Calculated properties

Within LDA, a neutral Ti-on-Sn antisite defect (site 1 of 2) in O₈Sn₃Ti (space group C222, orthorhombic) (36-atom cell, chemical potentials of the pure elements) (remark: doubtful: it includes the strain energy of another functional's geometry) is found to have a formation enthalpy of -4.10 eV.

Within r2SCAN, a neutral missing Nb atom in B₄NbW (space group P6̄m2, hexagonal) (48-atom cell, chemical potentials of the pure elements) (remark: doubtful: it includes the strain energy of another functional's geometry) is found to have a formation enthalpy of 4.51 eV.

A neutral W vacancy (site 1 of 3) in W3MoTe8 (space group Pmm2) (24-atom cell, from the pure elements) was studied in vdW-DF-C09 (remark: doubtful: it includes the strain energy of another functional's geometry), where its formation enthalpy equals 2.39 eV.

Within MACE-MPA-0 (machine-learned potential), a neutral missing Si atom in ε-CoSi (Co-rich case, periodic cell with 32 atoms) is found to have a formation enthalpy of 0.63 eV.